DFT results

According to PBEsol, LiCa6Ni5N6 in P2/m has a bulk modulus of 103 GPa.
According to r2SCAN+rVV10, Cu3Pd(P2O7)2 in P-1 has a bulk modulus of 65 GPa.